Computed values

Calculations on BaCa3Co2Na2N2 in Fmmm with GGA-PBEsol yield a formation energy of -0.23 eV atom⁻¹.

With GGA-PBEsol, we obtain for the (11-20) surface of corundum-type In2O3 in R-3c (8.3 Å film) a calculated band gap of 0.72 eV. Experimentally, bulk In2O3 (corundum (α), R-3c) has an optical gap of 3.7 eV.

Calculations on Sc5SiSe5 in C2/m with vdW-DF2 yield a density of electronic states g(E) within roughly 0.4 eV on either side of the Fermi level of 0.273 states/eV per atom.

Calculations on the (1 0 0) face of MgAg2Cu in I-4m2 (5.9 Å thick film) with r²SCAN yield a ⟨d_NN⟩ of 2.734 Å, a film thickness (nucleus to nucleus) of 4.115 Å and a closest atom–atom distance of 2.645 Å.